Calculated properties

1. rhombohedral CsIBr6 (R-3): PET-MAD-S 1.6 (machine-learned potential) shear modulus (VRH average) 5.12 GPa, Hill-averaged Young's modulus 13.03 GPa, single-crystal elastic constant C11 15.18 GPa, single-crystal elastic constant C12 5.52 GPa, single-crystal elastic constant C13 5.75 GPa, single-crystal elastic constant C33 22.84 GPa
2. KLaTi2O6 (P4/mmm): r²SCAN shear modulus (VRH average) 111.1 GPa, Hill-averaged Young's modulus 279.6 GPa, single-crystal elastic constant C11 337.0 GPa, single-crystal elastic constant C12 102.1 GPa, single-crystal elastic constant C13 126.8 GPa
3. rhombohedral Cs3K2AgSb2 (R-3m): MACE-MPA-0 (machine-learned potential) shear modulus (VRH average) 7.39 GPa, Hill-averaged Young's modulus 19.21 GPa, single-crystal elastic constant C11 26.71 GPa, single-crystal elastic constant C12 10.56 GPa, single-crystal elastic constant C13 7.09 GPa, single-crystal elastic constant C33 43.11 GPa
4. tetragonal Y2CoPtGa4Al8 (I4/mmm): SevenNet-l3i5 (machine-learned potential) shear modulus (VRH average) 29.55 GPa, Hill-averaged Young's modulus 79.96 GPa, single-crystal elastic constant C11 130.8 GPa, single-crystal elastic constant C12 72.05 GPa, single-crystal elastic constant C13 70.62 GPa, single-crystal elastic constant C33 127.5 GPa
5. VCo2Pb (Fm-3m): PET-OMat-S (machine-learned potential) shear modulus (VRH average) 32.54 GPa, Hill-averaged Young's modulus 90.75 GPa, Poisson's ratio (Voigt–Reuss–Hill average) 0.394, polycrystalline P-wave velocity 4.154 km/s, polycrystalline transverse sound velocity 1.735 km/s, Debye temperature derived from elastic moduli 239.9 K
6. rhombohedral BaIrCu2 (R-3m), using the BaNiCu2 cell parameters: PET-OMat-S (machine-learned potential) shear modulus (VRH average) 23.73 GPa, Hill-averaged Young's modulus 64.87 GPa, single-crystal elastic constant C11 190.5 GPa, single-crystal elastic constant C12 99.04 GPa, single-crystal elastic constant C13 30.94 GPa, single-crystal elastic constant C33 98.53 GPa
7. tetragonal ordered SrTa0.5Nb0.5NO2 (P4bm): MACE-MPA-0 (machine-learned potential) shear modulus (VRH average) 83.38 GPa, Hill-averaged Young's modulus 208.6 GPa, highest phonon frequency at q = 0 for the cell used in the calculation 932.6 cm-1, energy relative to the ordered I4 structure 0.303 meV atom⁻¹, Poisson's ratio (Voigt–Reuss–Hill average) 0.251, polycrystalline P-wave velocity 6.169 km/s
8. famatinite-type In0.75Ga0.25As (I-42m): PET-OMat-S+D3(BJ) (machine-learned potential) shear modulus (VRH average) 26.10 GPa, Hill-averaged Young's modulus 67.64 GPa, single-crystal elastic constant C11 77.59 GPa, single-crystal elastic constant C12 44.11 GPa, single-crystal elastic constant C13 43.97 GPa, single-crystal elastic constant C33 77.24 GPa
9. trigonal Na2SrSe2 (P-3m1): MACE-MPA-0+D3(BJ) (machine-learned potential) shear modulus (VRH average) 21.08 GPa, Hill-averaged Young's modulus 52.90 GPa, single-crystal elastic constant C11 64.96 GPa, single-crystal elastic constant C12 22.77 GPa, single-crystal elastic constant C13 23.51 GPa, single-crystal elastic constant C33 54.56 GPa
10. monoclinic AgHg2GaS2Se2 (Cm): SevenNet-0+D3(BJ) (machine-learned potential) shear modulus (VRH average) 9.07 GPa, Hill-averaged Young's modulus 25.53 GPa, Poisson's ratio (Voigt–Reuss–Hill average) 0.407, polycrystalline P-wave velocity 2.958 km/s, polycrystalline transverse sound velocity 1.171 km/s, Debye temperature derived from elastic moduli 134.9 K
11. tetragonal ordered Cd0.6Zn0.4Se (I-4m2): Stillinger-Weber (force field) shear modulus (VRH average) 29.72 GPa, Hill-averaged Young's modulus 76.19 GPa, single-crystal elastic constant C11 108.0 GPa, single-crystal elastic constant C12 30.44 GPa, single-crystal elastic constant C13 39.98 GPa, single-crystal elastic constant C33 87.58 GPa
12. tetragonal FeCu (P4/mmm): EAM (force field) shear modulus (VRH average) 34.11 GPa, Hill-averaged Young's modulus 93.63 GPa, single-crystal elastic constant C11 211.2 GPa, single-crystal elastic constant C12 44.68 GPa, single-crystal elastic constant C13 110.8 GPa, single-crystal elastic constant C33 145.8 GPa
13. Mg3Be2Se2Te3 (Imm2): r²SCAN shear modulus (VRH average) 20.35 GPa, Hill-averaged Young's modulus 53.81 GPa, Poisson's ratio (Voigt–Reuss–Hill average) 0.322, polycrystalline P-wave velocity 4.401 km/s, polycrystalline transverse sound velocity 2.256 km/s
14. cubic CsAsCl6 (F-43m), using the CsVCl6 cell parameters: PET-OMat-S (machine-learned potential) shear modulus (VRH average) 1.63 GPa, Hill-averaged Young's modulus 4.46 GPa, single-crystal elastic constant C11 6.64 GPa, single-crystal elastic constant C12 5.06 GPa, single-crystal elastic constant C44 2.63 GPa, Poisson's ratio (Voigt–Reuss–Hill average) 0.367
15. HgZn4SeTe4 (Cm): Stillinger-Weber (force field) shear modulus (VRH average) 21.82 GPa, Hill-averaged Young's modulus 58.07 GPa, Poisson's ratio (Voigt–Reuss–Hill average) 0.331, polycrystalline P-wave velocity 3.726 km/s, polycrystalline transverse sound velocity 1.875 km/s, Debye temperature derived from elastic moduli 205.8 K
16. orthorhombic IrAsS (Pmn21): PET-OMat-S (machine-learned potential) shear modulus (VRH average) 94.77 GPa, Hill-averaged Young's modulus 234.8 GPa, Poisson's ratio (Voigt–Reuss–Hill average) 0.239, polycrystalline P-wave velocity 5.374 km/s, polycrystalline transverse sound velocity 3.148 km/s, Debye temperature derived from elastic moduli 401.6 K
17. tetragonal Ta8In (I4/mmm): PET-OMat-S (machine-learned potential) shear modulus (VRH average) 56.33 GPa, Hill-averaged Young's modulus 152.0 GPa, single-crystal elastic constant C11 211.1 GPa, single-crystal elastic constant C12 155.1 GPa, single-crystal elastic constant C13 139.9 GPa, single-crystal elastic constant C33 220.6 GPa
18. rhombohedral H4SnNBr3 (R3): MACE-MPA-0 (machine-learned potential) shear modulus (VRH average) 3.73 GPa, Hill-averaged Young's modulus 10.01 GPa, single-crystal elastic constant C11 21.42 GPa, single-crystal elastic constant C12 12.92 GPa, single-crystal elastic constant C13 7.26 GPa, single-crystal elastic constant C33 9.82 GPa
19. cubic Mn2RuIn (F-43m): MACE-MPA-0 (machine-learned potential) shear modulus (VRH average) 35.67 GPa, Hill-averaged Young's modulus 97.27 GPa, single-crystal elastic constant C11 140.4 GPa, single-crystal elastic constant C12 108.0 GPa, single-crystal elastic constant C44 60.03 GPa, Poisson's ratio (Voigt–Reuss–Hill average) 0.363
20. tetragonal SmPt2Zn2 (P4/mmm): MACE-MPA-0 (machine-learned potential) shear modulus (VRH average) 32.25 GPa, Hill-averaged Young's modulus 87.68 GPa, single-crystal elastic constant C11 142.2 GPa, single-crystal elastic constant C12 55.87 GPa, single-crystal elastic constant C13 99.12 GPa, single-crystal elastic constant C33 185.8 GPa
21. carbon dioxide phase V: r²SCAN shear modulus (VRH average) 137.3 GPa, Hill-averaged Young's modulus 320.2 GPa, single-crystal elastic constant C11 335.6 GPa, single-crystal elastic constant C12 -21.53 GPa, single-crystal elastic constant C13 132.5 GPa [measured: CO2 (solid, Pa-3): Young's modulus 13.12 GPa (80 K)]
22. monoclinic ordered Mg0.5Zn0.25Cd0.25O (C2/m): PBEsol shear modulus (VRH average) 74.38 GPa, Hill-averaged Young's modulus 192.9 GPa, median photon energy hν for optical transitions 8.165 eV, Poisson's ratio (Voigt–Reuss–Hill average) 0.297, polycrystalline P-wave velocity 6.668 km/s
23. cubic W3Sn (Pm-3n): PET-MAD-S 1.6 (machine-learned potential) shear modulus (VRH average) 120.7 GPa, Hill-averaged Young's modulus 305.6 GPa, single-crystal elastic constant C11 448.3 GPa, single-crystal elastic constant C12 102.0 GPa, single-crystal elastic constant C44 94.53 GPa, Poisson's ratio (Voigt–Reuss–Hill average) 0.266
24. rhombohedral Ca2AuO2I (R-3m): MACE-MPA-0 (machine-learned potential) shear modulus (VRH average) 22.02 GPa, Hill-averaged Young's modulus 58.47 GPa, single-crystal elastic constant C11 90.74 GPa, single-crystal elastic constant C12 46.28 GPa, single-crystal elastic constant C13 31.85 GPa, single-crystal elastic constant C33 106.5 GPa
25. monoclinic Cs2CaZn2Te4 (C2/m): PET-OMat-S (machine-learned potential) shear modulus (VRH average) 10.27 GPa, Hill-averaged Young's modulus 25.88 GPa, Poisson's ratio (Voigt–Reuss–Hill average) 0.260, polycrystalline P-wave velocity 2.599 km/s, polycrystalline transverse sound velocity 1.480 km/s, Debye temperature derived from elastic moduli 146.6 K
26. orthorhombic Nb2TaVGe2 (Immm): MACE-MPA-0 (machine-learned potential) shear modulus (VRH average) 63.88 GPa, Hill-averaged Young's modulus 170.9 GPa, Poisson's ratio (Voigt–Reuss–Hill average) 0.337, polycrystalline P-wave velocity 5.229 km/s, polycrystalline transverse sound velocity 2.590 km/s, Debye temperature derived from elastic moduli 340.9 K
27. monoclinic ReMoPAs3 (Cm): PET-OMat-S (machine-learned potential) shear modulus (VRH average) 64.93 GPa, Hill-averaged Young's modulus 168.4 GPa, Poisson's ratio (Voigt–Reuss–Hill average) 0.297, polycrystalline P-wave velocity 4.978 km/s, polycrystalline transverse sound velocity 2.674 km/s, Debye temperature derived from elastic moduli 349.9 K
28. tetragonal LaCu2O4 (I41/a): MACE-MPA-0 (machine-learned potential) shear modulus (VRH average) 45.19 GPa, Hill-averaged Young's modulus 122.0 GPa, single-crystal elastic constant C11 176.6 GPa, single-crystal elastic constant C12 98.37 GPa, single-crystal elastic constant C13 100.3 GPa, single-crystal elastic constant C33 303.9 GPa
29. β-iron monoboride (Pnma): PET-OMat-S (machine-learned potential) shear modulus (VRH average) 143.0 GPa, Hill-averaged Young's modulus 360.0 GPa, Poisson's ratio (Voigt–Reuss–Hill average) 0.259, polycrystalline P-wave velocity 7.955 km/s, polycrystalline transverse sound velocity 4.537 km/s, Debye temperature derived from elastic moduli 751.6 K [measured: Young's modulus 343 GPa (298 K), Poisson's ratio 0.15]
30. monoclinic TaPt6Ni2 (C2/m): EAM (force field) shear modulus (VRH average) 65.16 GPa, Hill-averaged Young's modulus 179.9 GPa, Poisson's ratio (Voigt–Reuss–Hill average) 0.381, polycrystalline P-wave velocity 4.214 km/s, polycrystalline transverse sound velocity 1.851 km/s, Debye temperature derived from elastic moduli 256.6 K
31. tetragonal YHfGe (P4/nmm): MACE-MPA-0 (machine-learned potential) shear modulus (VRH average) 49.10 GPa, Hill-averaged Young's modulus 122.5 GPa, single-crystal elastic constant C11 131.5 GPa, single-crystal elastic constant C12 67.40 GPa, single-crystal elastic constant C13 43.54 GPa, single-crystal elastic constant C33 154.3 GPa
32. In4SnSb2Se (I-42m): vdW-DF-C09 shear modulus (VRH average) 16.90 GPa, Hill-averaged Young's modulus 44.39 GPa, single-crystal elastic constant C11 54.00 GPa, single-crystal elastic constant C12 33.33 GPa, single-crystal elastic constant C13 31.88 GPa, single-crystal elastic constant C33 54.86 GPa